First-principles data

At the r2SCAN level, CuAg$_{3}$ (C2/m) shows a first-neighbor distance r(Cu–Cu) of 2.47 angstrom, a shortest Cu–Ag bond length of 2.68 angstrom and a first-neighbor distance r(Ag–Ag) of 2.87 angstrom.